Calculated properties

formula & symmetry & functional & result \\
\hline
hexagonal intermetallic CaPt4In6 & P-6m2 & r²SCAN & avg. Bader vol. (Ca) 15.4 Å^3; avg. Bader vol. (Pt) 25.0 Å^3; avg. Bader vol. (In) 18.9 Å^3 \\
orthorhombic iridium gallium boride (IrGaB) & Cmcm & r²SCAN & avg. Bader vol. (Ir) 17.0 Å^3; avg. Bader vol. (Ga) 15.1 Å^3; avg. Bader vol. (B) 5.7 Å^3 \\
monoclinic rubidium sodium lead oxide (Rb3NaPbO4) & P21/c & r²SCAN & avg. Bader vol. (Rb) 27.1 Å^3; avg. Bader vol. (Na) 9.1 Å^3; avg. Bader vol. (Pb) 18.9 Å^3; avg. Bader vol. (O) 19.9 Å^3 \\
tetragonal sodium niobium fluoride (Na2NbF6) & P42/mnm & r²SCAN & avg. Bader vol. (Na) 8.2 Å^3; avg. Bader vol. (Nb) 10.5 Å^3; avg. Bader vol. (F) 16.9 Å^3 \\
monoclinic AsPtSe2Y4 & P2/m & r²SCAN & avg. Bader vol. (Y) 15.7 Å^3; avg. Bader vol. (Pt) 34.8 Å^3; avg. Bader vol. (As) 33.3 Å^3; avg. Bader vol. (Se) 32.7 Å^3 \\
rhombohedral cobalt indium tin oxide (Co2InSnO6) & R3 & r2SCAN+U & avg. Bader vol. (Co) 8.4 Å^3; avg. Bader vol. (In) 11.7 Å^3; avg. Bader vol. (Sn) 10.2 Å^3; avg. Bader vol. (O) 11.8 Å^3 \\
tetragonal intermetallic Sc4Mg3Zn & P4/mmm & r²SCAN & avg. Bader vol. (Sc) 16.7 Å^3; avg. Bader vol. (Mg) 26.2 Å^3; avg. Bader vol. (Zn) 30.7 Å^3 \\
tetragonal lanthanum manganese nickel germanide (LaMnNiGe2) & I-4m2 & r²SCAN & avg. Bader vol. (La) 21.6 Å^3; avg. Bader vol. (Mn) 13.4 Å^3; avg. Bader vol. (Ni) 15.3 Å^3; avg. Bader vol. (Ge) 20.9 Å^3 \\
Gd4Al4O11 & Pm & r²SCAN & avg. Bader vol. (Gd) 14.1 Å^3; avg. Bader vol. (Al) 4.9 Å^3; avg. Bader vol. (O) 11.8 Å^3 \\
cubic calcium platinum germanide (CaPt4Ge12) & Im-3 & r²SCAN & avg. Bader vol. (Ca) 14.8 Å^3; avg. Bader vol. (Pt) 22.5 Å^3; avg. Bader vol. (Ge) 18.3 Å^3 \\
trigonal intermetallic GaAl5 & P-3m1 & r²SCAN & avg. Bader vol. (Ga) 18.5 Å^3; avg. Bader vol. (Al) 15.6 Å^3 \\
monoclinic C8H18N2O9 & P2/c & r2SCAN+rVV10 & avg. Bader vol. (C) 6.5 Å^3; avg. Bader vol. (H) 3.7 Å^3; avg. Bader vol. (O) 17.1 Å^3; avg. Bader vol. (N) 12.8 Å^3 \\
rhombohedral nickel copper germanide (Ni3Cu2Ge2) & R-3m & r²SCAN & avg. Bader vol. (Ni) 11.1 Å^3; avg. Bader vol. (Cu) 11.9 Å^3; avg. Bader vol. (Ge) 13.8 Å^3 \\
monoclinic intermetallic Pd8PtIn2 & C2/m & r²SCAN & avg. Bader vol. (Pd) 15.8 Å^3; avg. Bader vol. (Pt) 17.6 Å^3; avg. Bader vol. (In) 14.6 Å^3 \\
triclinic C16H12FNO5S & P-1 & r2SCAN+rVV10 & avg. Bader vol. (C) 9.8 Å^3; avg. Bader vol. (H) 6.2 Å^3; avg. Bader vol. (O) 16.9 Å^3; avg. Bader vol. (N) 22.5 Å^3; avg. Bader vol. (S) 5.7 Å^3; avg. Bader vol. (F) 16.0 Å^3 \\
Ca2CuN2 & I4/mmm & r²SCAN & avg. Bader vol. (Ca) 12.6 Å^3; avg. Bader vol. (Cu) 18.5 Å^3; avg. Bader vol. (N) 16.6 Å^3 \\
tetragonal calcium copper gallium germanide (Ca2CuGa3Ge4) & P-4m2 & r²SCAN & avg. Bader vol. (Ca) 15.0 Å^3; avg. Bader vol. (Cu) 17.2 Å^3; avg. Bader vol. (Ga) 18.7 Å^3; avg. Bader vol. (Ge) 23.9 Å^3 \\
Ta3Nb4Ni6 & R-3m & r²SCAN & avg. Bader vol. (Ta) 15.7 Å^3; avg. Bader vol. (Nb) 14.9 Å^3; avg. Bader vol. (Ni) 13.2 Å^3 \\
orthorhombic intermetallic Y3Rh4Sn4 & Immm & r²SCAN & avg. Bader vol. (Y) 16.2 Å^3; avg. Bader vol. (Rh) 23.2 Å^3; avg. Bader vol. (Sn) 23.8 Å^3 \\
Mo3CoB3 & Cmcm & r²SCAN & avg. Bader vol. (Mo) 12.4 Å^3; avg. Bader vol. (Co) 10.0 Å^3; avg. Bader vol. (B) 8.0 Å^3 \\
triclinic C18H28CoF6O6 & P-1 & r2SCAN+rVV10 & avg. Bader vol. (Co) 8.8 Å^3; avg. Bader vol. (H) 6.4 Å^3; avg. Bader vol. (C) 8.0 Å^3; avg. Bader vol. (O) 14.8 Å^3; avg. Bader vol. (F) 15.3 Å^3 \\
monoclinic intermetallic TiIr2 & C2/m & r²SCAN & avg. Bader vol. (Ti) 8.6 Å^3; avg. Bader vol. (Ir) 17.5 Å^3 \\
monoclinic intermetallic Ba8CaAu4 & C2/m & r²SCAN & avg. Bader vol. (Ba) 42.5 Å^3; avg. Bader vol. (Ca) 96.0 Å^3; avg. Bader vol. (Au) 50.6 Å^3 \\
tetragonal iridium palladium arsenide (IrPdAs) & P4/nmm & r²SCAN & avg. Bader vol. (Ir) 16.3 Å^3; avg. Bader vol. (Pd) 17.3 Å^3; avg. Bader vol. (As) 14.2 Å^3 \\